[PBE] ordered Sn₀.₅Ge₀.₅C (R3m, #160): average volume per atom = 14.3 Å³ per atom